1. Cu2O in Fd-3m: GW (G₀W₀@r2SCAN) calculated electronic band gap 3.1 eV; vs experiment: Cu2O (Pn-3m): band gap 2.17 eV (0 K, direct)
2. hexagonal RbAs4O6F in P6/mmm, #191: HSE calculated electronic band gap 4.7 eV
3. triclinic C16H22N10O10 in P-1, #2: r2SCAN+rVV10 calculated electronic band gap 2.9 eV
4. monoclinic Ba2PaScAs4 in P2/m, #10: HSE calculated electronic band gap 0.4 eV
5. Cs3Sn2Br9 in P-3m1: r2SCAN+rVV10 calculated electronic band gap 0.0 eV
6. monoclinic Ag4Br2Cl2F in C2/m, #12: r2SCAN+rVV10 calculated electronic band gap 0.0 eV
7. rhombohedral Y3ZrS6 in R-3, #148: HSE calculated electronic band gap 0.6 eV
8. monoclinic Ag4Au2Bi3 in C2/m, #12: r²SCAN calculated electronic band gap 0.0 eV
9. triclinic C14H11N2NdO11 in P-1, #2: r2SCAN+rVV10 (remark: 4f levels left out) calculated electronic band gap 3.0 eV
10. orthorhombic Y6Zn5Al in Cmmm, #65: r²SCAN calculated electronic band gap 0.0 eV
11. K2SrCeSe4 in P2/m: HSE calculated electronic band gap 1.7 eV
12. triclinic C13H16N6O in P-1, #2: HSE calculated electronic band gap 4.1 eV
13. CsDySnBr6 in P312: HSE (remark: 4f levels left out) calculated electronic band gap 4.2 eV
14. triclinic C13H10N2O6S in P-1, #2: HSE calculated electronic band gap 2.8 eV
15. monoclinic BaTi2TeO8 in C2/m, #12: HSE calculated electronic band gap 4.9 eV
16. orthorhombic Pb3ZrTi2O9 in Pmm2, #25: GW (G₀W₀@r2SCAN) calculated electronic band gap 3.7 eV